Computed values

At the PET-OMat-S (machine-learned potential) level, Ba₄MgTe₅ (space group R-3m, rhombohedral) shows a lowest ω_opt(Γ) (< 0 if imaginary) of 31.05 cm^-1.
According to RS-DDH, F₄HLi₅ (space group R-3m, rhombohedral) (under biaxial strain of +2% in the (0001) plane) has a theoretical Eg of 8.7 eV.
According to GGA-PBEsol, GeMoSi (space group C2/m, monoclinic) has a vL (polycrystal) of 7.403 km s⁻¹, a transverse sound velocity vt of the polycrystalline aggregate of 4.670 km s⁻¹ and a ΘD (elastic) of 634.3 K.
At the r²SCAN level, Nb₇Ta₂ (space group C2/m, monoclinic) (under biaxial strain of -2% in the (100) plane) shows a lattice constant a of 13.99 Å, a unit cell dimension b of 4.575 Å, a c-axis lattice parameter of 5.378 Å, a ρ_calc of 10.47 g cm⁻³, an average distance from each atom to its closest neighbor of 2.805 Å and a minimum first-shell distance around Nb of 2.797 Å.